At the HSE06 on r2SCAN geometries level, an O atom (bonded to 4 In at 2.13 to 2.28 Å) in amorphous oxide with a metal composition of In:Ga:Zn = 3:2:1 (defect-free, melt-quenched sample 3) (remark: such values missed their lab check; a learned potential made the glass) shows a nuclear quadrupole coupling constant C_Q of ¹⁷O of 1.99 MHz.